First-principles data

Nb<sub>6</sub>AgAu<sub>3</sub> (Amm2) | HSEsol+SOC | DOS near E<sub>F</sub> (about ±0.2 eV) 0.510 states/eV per atom